[r²SCAN] amorphous InGaZnO4 generated with a cooling rate of 270 K/ps, O atom (bonded to 1 In and 2 Ga; 3.63 Å from the defect) at an O vacancy (charge +2; the missing O was bonded to 1 In, 1 Ga and 1 Zn; nearest metals Zn at 1.7 Å, In at 2.1 Å, Ga at 2.9 Å, Zn at 3.2 Å and Zn at 3.5 Å) (remark: such values missed their lab check; a learned potential made the glass; includes a lasting rearrangement of the glass): ¹⁷O quadrupole coupling constant (C_Q) = 4.54 MHz, quadrupolar asymmetry parameter η_Q = 0.86